transition-state theory on r²SCAN+rVV10 gives tetrakis(dimethylamido)hafnium adsorbed on a full inhibitor layer of aniline (bound by aniline → C6H6N* + ½ H2; 3.3 per nm²) on clean Ru(10-10) surface (A = 0.92 nm² per cell) (remark: not checked against measurements; crowded by its periodic images; r2SCAN+rVV10's magnetism here may be an artefact; with estimated vibrations) an Arrhenius activation energy for molecular desorption (250 °C) of 0.90 eV, a lg(A/s⁻¹) for desorption of the undissociated molecule, T = 250 °C of 19.1, a log10 of the molecular desorption rate constant in s⁻¹ at 150 °C of 8.4, a log10 of the molecular desorption rate constant in s⁻¹ at 250 °C of 10.4 and a log10 of the molecular desorption rate constant in s⁻¹ at 350 °C of 11.8.

transition-state theory on rev-vdW-DF2//r²SCAN+rVV10 predicts that the reaction Hf(NMe2)4 → Hf(NMe2)3* + NMe2* (Hf(NMe2)4 = tetrakis(dimethylamido)hafnium) at a full inhibitor layer of octylphosphonic acid (bound by OctPO3H2 → PC8H18O3* + ½ H2; 5.4 per nm²), less one molecule per cell, on clean W(110) surface (cell footprint 1.48 nm², gas pressure set to 10 Pa) (remark: not checked against measurements; a surface atom is drawn up, over an unknown barrier; from a constrained structure, not a true saddle; the inhibitors move aside, over an unknown barrier; the reference layer relaxed to a lower form; with estimated vibrations) has a log10 of the rate constant from the adsorbed state in s⁻¹ at 250 °C of -91.1.